[r2SCAN] Gd₂Ge₂O₇ (gadolinium digermanate) (Fd3̄m): average electron effective mass = 0.34 m_e
[r²SCAN+rVV10] CaBi₂Se₄ (R3̄m): average electron effective mass = 0.24 m_e
[r²SCAN+U] NiWO₄ (nickel tungsten oxide) (C2/m): average electron effective mass = 2.70 m_e
[r²SCAN+rVV10] Na₃HoI₆ (C2): average electron effective mass = 1.40 m_e
[r²SCAN+rVV10] C11H11AgN2O3S (P-1): average electron effective mass = 2.40 m_e
[r2SCAN] NaAlF₄ (sodium aluminum tetrafluoride) (P2₁/c): average electron effective mass = 0.57 m_e
[r²SCAN+rVV10] KSmSiSe₄ (P2₁): average electron effective mass = 1.20 m_e
[r2SCAN] Na₂FeS₂ (Ibam): average electron effective mass = 3.30 m_e
[r2SCAN] Ag₃ZrF₇ (Cm): average electron effective mass = 0.71 m_e
[r²SCAN+rVV10] FrTl₃Cl₄ (Cmmm): average electron effective mass = 0.49 m_e
[r2SCAN] LiPmGeO4 (Pbcn): average electron effective mass = 0.49 m_e
[r2SCAN] pyrochlore dysprosium ruthenate: average electron effective mass = 1.30 m_e
[r²SCAN+U] Cs2RbMnO4 (Imm2): average electron effective mass = 6.90 m_e
[r²SCAN+U+rVV10] Cs3RbMn2Cl8 (P-3m1): average electron effective mass = 0.53 m_e
[r2SCAN] Ca₂VO₄Br (Pbcm): average electron effective mass = 10.00 m_e
[r2SCAN] AmB₄O₇ (Pmn2₁): average electron effective mass = 1.00 m_e